Calculated properties

ZnCaRbCl5 [C2/c] | HSE06 hybrid DFT | computed energy band gap: 6.23 eV
KThO5As [C2/c] | r2SCAN meta-GGA | average K Bader charge: 0.87 e | average Th Bader charge: 2.81 e | average As Bader charge: 2.84 e | average O Bader charge: -1.30 e
Zn17MnHf [R3m] | r2SCAN meta-GGA | size of the spin moment per manganese atom with spin-orbit interaction included: 4.20 μ_B | total spin mag. moment incl. SO coupling: 4.26 μB per formula unit
ScMnRbSe3 [Cmcm] | r²SCAN+rVV10 | mean Bader atomic volume of rubidium: 27.6 Å³ | mean Bader atomic volume of manganese: 13.6 Å³ | mean Bader atomic volume of scandium: 10.9 Å³ | mean Bader atomic volume of selenium: 35.5 Å³
C16H22Br2N2 [P-1] | r²SCAN+rVV10 shifted to the HSE06 gap | n (λ = 589 nm, E at 41° to b): 1.68 | real part of the refractive index at 589 nm with the electric field 22° off the a axis: 1.90 | index of refraction at 589 nm for light polarized 45° from the c-axis: 1.91
TmNi2P2 [I4/mmm] | r2SCAN meta-GGA | reflectance at 450 nm: 44 % | reflectance at 550 nm: 43 % | reflectance at 633 nm: 48 % | reflectance at 650 nm: 50 %
NpUSr2S6 [P2_1/c] | r²SCAN+rVV10 | effective density of states at the valence band edge at 300 K: 9.6e+20 cm^-3 | spacing between the uppermost valence band and the next one of like spin: 0.00 eV | absolute energy difference between the majority- and minority-spin VBMs: 1.47 eV
Ga3Ag4Ba2Ge [P-4m2] | r2SCAN meta-GGA | ε2 at 0.5 eV excluding the intraband (Drude) term: 72 | ε2 at 0.75 eV excluding the intraband (Drude) term: 51 | ε2 at 1 eV excluding the intraband (Drude) term: 36 | ε2 at 1.25 eV excluding the intraband (Drude) term: 28 | ε2 at 1.5 eV excluding the intraband (Drude) term: 26 | ε2 at 2 eV excluding the intraband (Drude) term: 16
Zr3ZnAl3Ge2 [P-62m] | r2SCAN meta-GGA | bare Drude plasma energy: 2.73 eV | minimum unscreened plasma energy over polarizations: 2.27 eV | first (lowest) plasmon energy: 16.92 eV | opaque-surface solar absorptance α_sol: 46 % | luminous transmittance of a 10 nm thick film: 17 % | width of the photon-energy range with hyperbolic dispersion: 0.00 eV
Sn3S [Pmm2] | r²SCAN+rVV10 | λ at the reflectance dip: 570 nm | dip reflectance: 56 %
Cs2RbCd2Br7 [I4/mmm] | r²SCAN+rVV10 shifted to the HSE06 gap | E_onset (direct absorption, α = 1/μm): 3.16 eV | computed optical absorption onset relative to Eg: 0.45 eV | E_onset (direct absorption, α = 10/μm): 4.90 eV | direct-transition absorption coefficient α(589 nm): 0.00 per μm | ideal solar cell efficiency for a 0.5 μm thick absorber with direct absorption only: 2.5 %
Ga12Zn3Ag [C2/m] | r2SCAN meta-GGA | volume-specific absorption cross-section σ_abs/V of a small sphere in H₂O (400–700 nm): 4.2 μm²/μm³ | volume-specific absorption cross-section σ_abs/V of a small sphere in H₂O (700–1350 nm): 0.95 μm²/μm³
C12H8MnN8 [P2_1] | r²SCAN+rVV10 shifted to the HSE06 gap | E_onset (direct absorption, α = 1/μm): 3.25 eV | computed optical absorption onset relative to Eg: 0.01 eV | E_onset (direct absorption, α = 10/μm): 4.33 eV | direct-transition absorption coefficient α(589 nm): 0.00 per μm | ideal solar cell efficiency for a 0.5 μm thick absorber with direct absorption only: 1.9 %
Pu2LiBr6 [P-31m] | r²SCAN+rVV10 | ΔEf: -1.85 eV per atom
BiIrMg4 [C2/c] | r2SCAN meta-GGA | real relative permittivity (n² − k²) at 633 nm: 2.2 | imaginary dielectric function ε2(633 nm): 15
Au4AgCa5 [P4/mmm] | r2SCAN meta-GGA | reflectance at 450 nm: 46 % | reflectance at 550 nm: 50 % | reflectance at 633 nm: 56 % | reflectance at 650 nm: 58 %